Calculated properties

When the gas-phase reaction HF + SiH(OSiH3)3 → H2 + SiF(OSiH3)3 (second reactant: a molecular model of a hydride; surface modeled: silica) is calculated with PBE0-D3(BJ)//ωB97X-D3(BJ) (remark: not checked against measurements), the enthalpy change of the reaction at 298 K is -137.8 kJ mol⁻¹.
We ran ωB97X-D3(BJ) on gaseous C2H3Cl⁻ (doublet, in loosely held pieces, anion of: chloroethylene) (remark: the ion is at best metastable) and found that its shortest C–H distance is 1.090 Å, its C–C interatomic distance is 1.307 Å and its shortest C–Cl distance is 3.426 Å.
We ran HSE06 on r2SCAN geometries on a Zn atom (bonded to 4 O; 2.10 Å from the defect) at an O vacancy holding one H (charge +1; as H on metal; the missing O was bonded to 1 In, 1 Ga and 1 Zn; nearest metals Ga at 1.8 Å, Zn at 2.1 Å, In at 2.4 Å, Zn at 3.0 Å and Ga at 3.5 Å) in glassy InGaZnO4 (remark: such values missed their lab check; a learned potential made the glass; includes a lasting rearrangement of the glass) and found that its C_Q (e²qQ/h) of ⁶⁷Zn is 21.2 MHz.
When H atom elimination from gaseous CH2FCH=CH2 upon electron capture to leave the CH2FCHCH⁻ anion (parent molecule: 3-fluoropropene) is calculated with B2GP-PLYP-D3(BJ)//ωB97X-D3(BJ) (remark: not checked against measurements), the thermochemical threshold at 0 K is 3.54 eV.
When a C atom (bonded to 3 H and Al; one of 2 alike) of intact adsorbed AlMe2(OiPr) on Ru(0001)-(2×2) with 0.25 ML of O in hcp sites (surface concentration Γ = 0.99 nm⁻²) is calculated with RPBE ΔSCF on r2SCAN+rVV10 geometries (remark: its lab check passed, but had no case like this), the C 1s core-level binding energy relative to E_F (calibrated against one experimental peak) is 282.85 eV.
We ran ωB97M-V//ωB97X-D3(BJ) on gaseous GaF3(CO) (name: carbonyltrifluorogallium) (remark: not checked against measurements) and found that its VEA is 0.16 eV, its EA (adiabatic) is 1.72 eV and its negative-ion vertical detachment energy is 3.05 eV.
When the NH2⁺ + Ta + 2e⁻ fragmentation channel of gas-phase Ta(NH2) under electron ionization is calculated with ωB97M-V//ωB97X-D3(BJ) (remark: not checked against measurements; an atom's spin-orbit lowering may be too small), the thermochemical threshold at 0 K is 14.96 eV.
We ran ωB97M-V//ωB97X-D3(BJ) on the gas-phase dissociative ionization e⁻ + NiF(dmamp) → Ni(dmamp) + F⁺ + 2 e⁻ (dmamp: 1-dimethylamino-2-methyl-2-propoxo) (remark: not checked against measurements) and found that its thermochemical threshold at 0 K is 22.72 eV.
When an isolated pair of neutral Sr and Ag atoms (lowest electronic state found, positive if the Ag end is positive) is calculated with scalar-relativistic r2SCAN, the dipole moment at a separation of 0.3 Å is 0.76 D, the dipole moment at a separation of 0.35 Å is -0.72 D, the dipole moment at a separation of 0.4 Å is 1.44 D, the dipole moment at a separation of 0.45 Å is -1.87 D, the dipole moment at a separation of 0.5 Å is -2.09 D and the dipole moment at a separation of 0.6 Å is -4.58 D.
When the band of the rock of SiH2 bonded to two O (mixed with the bend of OH bonded to Si; one mode per cell) at the reacting site after the step O-SiH3* + H2O → O-SiH2(OH)* + H2 (earlier: SiH3(NiPr2) binds at O-H and loses NiPr2 as HNiPr2) on α-cristobalite SiO2(101) with a single-silanol density of 4.9 nm⁻² (slab model with a cell area of 1.6 nm²) is calculated with r2SCAN+rVV10 (remark: the product may have lower forms), the assigned motion's contribution to the vibrational band is 54 %.
When an isolated pair of neutral Na and Ir atoms (lowest electronic state found, relative to the separate atoms) is calculated with scalar-relativistic r2SCAN (remark: not checked against measurements; lacks spin-orbit coupling, which matters here), the pair interaction energy at an interatomic distance of 1.5 Å is 9.890 eV, the pair interaction energy at an interatomic distance of 1.6 Å is 6.239 eV, the pair interaction energy at an interatomic distance of 1.8 Å is 1.800 eV, the pair interaction energy at an interatomic distance of 2 Å is -0.342 eV and the pair interaction energy at an interatomic distance of 2.2 Å is -1.434 eV.
We ran r2SCAN + defect scattering theory on Sn on Ni's site in NiSi [Pnma] (remark: not checked against measurements; may not be converged with the cell's size) and found that its direction-averaged residual resistivity per atomic percent in the dilute limit is 15.0 μΩ cm per at.%, its a-axis residual resistivity per atomic percent in the dilute limit is 10.3 μΩ cm per at.%, its specific residual resistivity along the b axis (dilute limit) is 16.7 μΩ cm per at.% and its Δρ_0,c per at.% in the dilute limit is 18.0 μΩ cm per at.%.
We ran rev-vdW-DF2 on Ru(EtCp)2 adsorbed on bare W(110) (coverage 0.88 per nm², intact) (remark: partly dissociated, with a bond stretched by over 18%) and found that its shortest bond length between an Ru atom of the adsorbate and an W atom of the surface is 2.50 Å.
We ran HISS + one-dimensional multiphonon theory with HSE06 coupling on the As_In defect in CuAu-I ordered InGaAs2 (spin state with total moment 0 μB for defect charge +2 and 1 μB for defect charge +1) (remark: such values missed their lab check badly, and real capture can be far faster) and found that its direct non-radiative multiphonon capture cross-section for electrons at 300 K, defect initially in charge state +2 is 1.3e-13 cm².
When an In atom (with a share of the trapped electrons; neighbours O at 2.13, 2.17 and 2.17 Å; nearest metal Ga at 2.63 Å; 3.52 Å from the defect) at interstitial H (charge -1; as a hydroxyl; nearest metals Zn at 2.6 Å, Ga at 2.6 Å, Ga at 2.7 Å, In at 3.3 Å and In at 3.3 Å) in amorphous In-Ga-Zn oxide (In:Ga:Zn = 1:3:2) is calculated with LAK on r2SCAN geometries (remark: such values missed their lab check, which had only other elements; a learned potential made the glass; metals trap two of the electrons, and in HSE06 such forms are almost never as stable as charge +1), the nuclear quadrupole interaction constant C_Q(¹¹⁵In) is -356 MHz and the η_Q is 0.70.
When the gas-phase reaction Y(iPr-fmd)3 + NH3 → Y(NH2)(iPr-fmd)2 + HiPr-fmd (iPr-fmd: N,N'-diisopropylformamidinato) is calculated with PBE0-D3(BJ), the imaginary frequency of the transition state (absolute value) is 872 cm^-1, the d_TS(N-H), breaking bond is 1.366 Å, the d_TS(Y-N), breaking bond is 3.509 Å, the transition-state N-H bond length (bond being formed) is 1.221 Å and the transition-state Y-N bond length (bond being formed) is 2.329 Å.